* P_Si–H complex near the Si(001)/SiO₂ interface, 3.7 Å from interface 1 on the Si side: DFT-r2SCAN (remark: one site in one model; its depth differs with its charge; not checked against measurements) H binding energy for a Fermi level at the top of the Si valence band, measured from interstitial H lying 7.1 Å into the Si (positive means bound) -0.12 eV